Calculated properties

Tc + Sb system (two neutral atoms in free space), lowest-lying state found, measured from the free-atom dissociation limit
functional: scalar-relativistic LDA
remark: not checked against measurements
pair interaction energy at an interatomic distance of 2.4 Å: -3.677 eV

Si-rich antiphase boundary on (1 1 1) with displacement vector 1/2[1 0 0] in fluorite NiSi2
functional: DFT (r2SCAN)
largest-hole radius (distance to nearest atomic nucleus): 2.33 Å

gas-phase reaction Si3H8 → SiH3SiSiH3 + H2
functional: transition-state theory on PBE0-D3(BJ) with Lindemann falloff
remark: the same calculation in ωB97M-V missed its lab check on main-group rates; the saddle lies below the separated products
common logarithm of the gas-phase rate coefficient in s⁻¹ at 300 °C, N₂ pressure 100 Pa: -4.3

C adatom on Ni(111)
functional: r²SCAN+rVV10
remark: this method missed its lab check on barriers
adatom migration barrier for hopping in the most favorable direction: 0.358 eV

β-Si3N4 in P63/m, interstitial Ta, in its lowest form at each charge
functional: hybrid DFT (HSE06)
remark: the supercell may bias an open shell's anisotropy; not checked against measurements
formation energy relative to the unstrained crystal at -1.5% hydrostatic volume strain, defect charge 0: 94 meV
formation energy relative to the unstrained crystal at +1.5% hydrostatic volume strain, defect charge 0: -90 meV
E_form(ε_biax = -2%) − E_form(ε_biax = 0), (001) plane, q = 0: -115 meV
E_form(ε_biax = +2%) − E_form(ε_biax = 0), (001) plane, q = 0: 147 meV
ΔE_form (-1% strain, uniaxial stress ∥ [100], q = 0, most stable orientation): -17 meV
ΔE_form (+1% strain, uniaxial stress ∥ [100], q = 0, most stable orientation): 21 meV

a-InGaZnO₄ model prepared by cooling at 270 K/ps, Zn atom (neighbours O at 1.87, 1.98, 2.04 and 2.31 Å; nearest metal Zn at 2.77 Å; 2.53 Å from the defect) at interstitial H (charge +1; as a hydroxyl; nearest metals Ga at 2.3 Å, Zn at 2.5 Å, Zn at 2.6 Å, Ga at 2.6 Å and Zn at 2.8 Å)
functional: DFT (r2SCAN)
remark: not checked against measurements; a learned potential made the glass; includes a lasting rearrangement of the glass; without the cell's charged background, about 0.2 eV higher per unit of positive charge; with the core hole its sign may differ
Zn 1s XPS binding energy shift (initial-state approximation) referenced to the mean of all Zn sites in the defect-free film: 0.53 eV
defect-induced initial-state shift in the Zn 1s binding energy of the same atom: 0.43 eV

gaseous Ru(CO), name: carbonylruthenium
functional: B2GP-PLYP-D3(BJ)//ωB97X-D3(BJ)
remark: not checked against measurements; spin-contaminated
electron affinity E(optimized neutral) − E(optimized anion): 1.07 eV
VDE (anion): 1.10 eV

gas-phase ion-pair formation e⁻ + Mo(NtBu)2(OH)2 → Mo(NtBu)(OH)2⁻ + NtBu⁺ (rearranged) + e⁻
functional: B2GP-PLYP-D3(BJ)//ωB97X-D3(BJ)
remark: not checked against measurements
thermodynamic threshold energy at 0 K: 10.21 eV

bare α-Al2O3(0001), surface O atom (bonded to 3 Al, and to W of the adsorbate; 0.1 Å above the adsorbate-free surface's top heavy atom) beside intact adsorbed W(NtBu)2(NMe2)2, coverage 0.73 per nm²
functional: PBEsol ΔSCF on r²SCAN+rVV10 geometries
remark: its lab check passed, but had no case like this
binding energy Eb of the oxygen 1s level with respect to the vacuum level of the surface without adsorbates (calibrated to one measured line): 535.75 eV
binding energy offset of the oxygen 1s photoemission peak from the substrate's own peak: 0.29 eV

4H-carborundum, point defect Rh_Si, at the h site of Si, total magnetic moment 0 μ_B for q = +1 and 1 μ_B for q = 0
functional: DD-r²SCAN
remark: from an extrapolated curve; such barriers missed their lab check, and real ones can be far lower
classical barrier for electron capture at charge state +1 (configuration-coordinate diagram): 1.61 eV

Co + Pd system (two neutral atoms in free space), energetically lowest electronic state obtained
functional: scalar-relativistic r²SCAN
ΔE from the lowest to the next-lowest electronic configuration found at R = 1 Å: 0.61 eV
ΔE from the lowest to the next-lowest electronic configuration found at R = 1.1 Å: 0.66 eV
ΔE from the lowest to the next-lowest electronic configuration found at R = 1.2 Å: 0.78 eV
ΔE from the lowest to the next-lowest electronic configuration found at R = 1.3 Å: 0.70 eV
ΔE from the lowest to the next-lowest electronic configuration found at R = 1.4 Å: 0.57 eV
ΔE from the lowest to the next-lowest electronic configuration found at R = 1.5 Å: 0.53 eV

gas-phase ion-pair formation e⁻ + InMe2(CH2tBu) → InMe2⁻ + CH2tBu⁺ (rearranged) + e⁻
functional: ωB97M-V//ωB97X-D3(BJ)
remark: not checked against measurements
thermodynamic threshold energy at 0 K: 7.79 eV

SiCl2N(CH3)2 adsorbed on Si-terminated MnP-type RhSi(011) (axes b < a < c)
functional: rev-vdW-DF2
remark: this method missed its lab check
formation energy, gas references CH₄, NH₃, SiH₄, HCl and H₂: -2.37 eV

cubic Ta (tantalum metal) in Im-3m, no. 229, point defect Hᵢ
functional: PBEsol + defect scattering theory
Δρ0/c in the dilute limit: 0.641 μΩ cm per at.%

Co(0001)-supported Ru4 cluster, unreacted with the surface
functional: r²SCAN+rVV10
remark: this method missed its lab check; its magnetic state differs between methods
energy of the heaped or upright form less the flat-lying form: 1.81 eV

1T-HfS2 in P-3m1, interstitial Ta
functional: r²SCAN+rVV10 with HSE06 band edges
remark: a lower state may be missing
highest stable charge state: 5 e
lowest stable charge state q: 0.00 e

cubic Al₂Sc in Fd-3m, no. 227, point defect Clᵢ
functional: PBEsol + defect scattering theory
remark: not checked against measurements
Δρ0/c in the dilute limit: 32.8 μΩ cm per at.%

γ-molybdenum monocarbide in P-6m2, no. 187
functional: rev-vdW-DF2
V/N: 10.3 Å3/atom

OH⁻-induced splitting of Si(OH)₃-OSiH₃ (SiO₂ model cluster) at its Si–O bond under aqueous conditions, 2 additional explicit H₂O, etchant at 1 mol L⁻¹, associative reaction path
functional: DLPNO-CCSD(T)/CBS//B3LYP-D4 plus ωB97M-V/SMD solvation
remark: this method missed its lab check; the change with temperature is unreliable
base-10 logarithm of the per-bond Eyring rate in s⁻¹ at 80 °C and an etchant concentration of 1 mol L⁻¹: 4.9

(O₂)_i in amorphous In–Ga–Zn–O (In:Ga:Zn = 2:1:1), at a site beside a void where it rests at charge 0 as a triplet O2 molecule, with O bonded to In at 2.54 Å, In at 2.57 Å, and O bonded to no metal
functional: hybrid DFT (HSE06)
remark: a learned potential made the glass; not checked against measurements, and a related check on crystals missed; one site in one model
(0/-) defect level below the bottom of the conduction band: 0.93 eV

bare W(110), reaction Mo(C6H6)2 → Mo(C6H6)* + C6H6* at a full inhibitor layer of acetic acid (bound by AcOH → C2H3O2* + ½ H2; 7.4 per nm²), 1.48 nm² cell, gas at 10 Pa
functional: transition-state theory on r²SCAN+rVV10
remark: not checked against measurements; a structure isn't fully relaxed; a surface atom is drawn up, over an unknown barrier; from a constrained structure, not a true saddle; includes a rearrangement of the surface; its electronic state is in doubt; the final products' energy is unknown; the inhibitors move aside, over an unknown barrier; with estimated vibrations
log₁₀ of the net reaction rate per surface site (s⁻¹) at 150 °C, side reactions ignored: -110.4
log₁₀ of the net reaction rate per surface site (s⁻¹) at 250 °C, side reactions ignored: -89.6
log₁₀ of the net reaction rate per surface site (s⁻¹) at 350 °C, side reactions ignored: -75.5

Cl-substituted hydroxylated β-Ga₂O₃(010) (11.6 OH/nm² replaced, out of 5.8 terminal and 5.8 bridging OH/nm²), 1.37 nm² slab cell
functional: r²SCAN+rVV10
remark: a rebuilt layer, which a real surface needn't reach
mean Bader charge on the unmodified surface, lifted Ga bonded to 4 added Cl: 1.95 e
mean net Bader charge after modification, lifted surface Ga atoms bonded to 4 added Cl atoms: 1.66 e

HCl adsorbed on Si/Ti-terminated Ti5Si3(0001)
functional: detailed balance with unit sticking on optB88-vdW//rev-vdW-DF2
remark: the same calculation in rev-vdW-DF2 missed its lab check on binding energies; the program warned about an electronic state
log10 k_des(200 °C) in s⁻¹: 9.6
log10 k_des(300 °C) in s⁻¹: 10.4
log10 k_des(400 °C) in s⁻¹: 10.9

gas-phase dissociative electron attachment e⁻ + HfMeF2 → HfF2⁻ + CH3
functional: CCSD(T)//ωB97X-D3(BJ)
remark: not checked against measurements
thermodynamic threshold energy at 0 K: 2.04 eV

gas-phase dissociation Mo(iPr)F5 → MoF5 + iPr
functional: r²SCAN-D4//ωB97X-D3(BJ)
remark: not checked against measurements
D_0: 1.21 eV

Rh3Te8 in R-3, r2SCAN structure
functional: DFT-PBEsol
remark: without dispersion, so weakly bound layers or chains may lie too far apart
product of bulk resistivity and electron mean free path for current along a, with constant mean free path: 29.1 ×10⁻¹⁶ Ω m²
resistivity–mean free path product for transport along c, constant-λ approximation: 96.1 ×10⁻¹⁶ Ω m²
product of bulk resistivity and electron mean free path ρ0λ (constant λ, conductivity averaged over directions): 38.0 ×10⁻¹⁶ Ω m²

cubic Pt (platinum) in Fm-3m, no. 225, isolated [111] nanowire with a diameter of 0.93 nm, made, 31 atoms per unit cell, T = 300 K, transport along the wire axis
functional: RPBE on rescaled PBEsol geometries
remark: not checked against measurements; very sensitive to the Fermi level
ballistic conductance Gb with EF shifted by -0.2 eV: 2.36 G₀
ballistic conductance Gb with EF shifted by -0.1 eV: 4.00 G₀
ballistic conductance Gb with EF shifted by +0.1 eV: 8.54 G₀
ballistic conductance Gb with EF shifted by +0.2 eV: 7.00 G₀

gas-phase dissociation WCp → W + Cp
functional: CCSD(T)//ωB97X-D3(BJ)
remark: not checked against measurements; some of this molecule's thresholds have a large triples correction; a ground state's spin is unsure; a structure keeps a stray imaginary mode
D_0: 3.43 eV

the reaction cyclo[C(C(CH)(CH3))CCHC(CH3)(O)CHCH]* + O* → cyclo[C(C(C)(CH3))CCHC(CH3)(O)CHCH]* + OH* on Ru(10-11)
functional: RPBE//rev-vdW-DF2
remark: not checked against measurements
energy of reaction with all species adsorbed separately: 0.55 eV

Ni2ZnGe in Fm-3m
functional: r²SCAN + spin-orbit coupling
remark: not checked against measurements
AFS (sum of spin-up and spin-down): 42.5 Å⁻²
mean Fermi velocity vF: 7.07 ×10⁵ m/s
DOS at EF: 0.440 states/(eV atom)

the reaction Ta(HN(CH3)2)(N(CH3)2)2N* → Ta(N(CH3)2)2N* + HN(CH3)2* on N-terminated ε-TaN(10-11)
functional: optB88-vdW//rev-vdW-DF2
remark: this method puts whole depositions too far uphill
energy of reaction with all species adsorbed separately: -1.26 eV

gas-phase ion-pair formation e⁻ + Ag(MeCp) → Ag⁺ + MeCp⁻ + e⁻
functional: r²SCAN-D4//ωB97X-D3(BJ)
remark: not checked against measurements
thermodynamic threshold energy at 0 K: 7.66 eV